Computed values

DFT (PBEsol) gives a neutral Hf vacancy in HfNiGe (I-4m2) (under +2% of biaxial strain in the (001) plane (on the ordered crystal's own axes), 24-atom cell) (remark: doubtful: the moment doesn't fit the electron count, so bands are partly filled on this k-mesh) a net spin magnetization integrated over the cell of 0.725 μ_B and a maximum local spin moment of 0.087 μ_B.
DFT-LDA predicts that substitutional tin on the aluminum site (Sn_Al) (site 2 of 3) in rhombohedral GaAl3O6 (gallium aluminum oxide) (No. 146) (with 16.7% tin) (remark: doubtful) has a net spin magnetization integrated over the cell of 0.417 μ_B and a maximum local spin moment of 0.117 μ_B.
revPBE+D3 gives substitutional zinc on the gallium site (Zn_Ga) (site 1 of 2) in monoclinic GaAlN2 (gallium aluminum nitride) (No. 8) (1/8 substitution) (remark: doubtful: the moment doesn't fit the electron count, so bands are partly filled on this k-mesh) a net spin magnetization integrated over the cell of 0.653 μ_B and a maximum local spin moment of 0.145 μ_B.
r²SCAN+D3(BJ) gives substitutional lead on the indium site (Pb_In) in trigonal InGaSe2 (indium gallium selenide) (No. 164) (1/8 substitution) (remark: doubtful: the moment doesn't fit the electron count, so bands are partly filled on this k-mesh) a net spin magnetization integrated over the cell of 0.757 μ_B and a maximum local spin moment of 0.120 μ_B.